formula & symmetry & system & theory & remark & net spin moment [μB/atom] \\
\hline
triclinic CuCoCl3I & P1, No. 1 & - & DFT-HSE06 & - & 0.7 \\
FeIr3Ga2 & P4/mmm & (101) surface, 11.4 Å film & DFT-PBEsol & - & 0.6 \\
(10-10) hexagonal MgFe2 surface & P6_3/mmc, No. 194 & 12.4 Å thin film & DFT-HSE06 & doubtful: the cells may be in different spin or electronic states, so their differences needn't come from the stated change & 1.9 \\
(100) tetragonal MnFe2Ni surface & I4/mmm, No. 139 & 5.2 Å thin film & DFT-PBEsol & doubtful & 1.7 \\
manganese tetraboride (MnB4) & - & (010)-oriented film, roughly 11 angstroms thick & HISS & doubtful & 0.2 \\
(100) orthorhombic LaMn2SiN surface & Cmcm, No. 63 & 5.7 Å thin film & DFT-PBEsol & not the ground state & 0.7 \\
Co4PtNi & Pmm2 & (110) surface, 8.2 Å film & DFT-r2SCAN & - & 1.5 \\
Pu4Bi3Sb & Pm-3m & - & DFT-PBEsol & - & 2.5 \\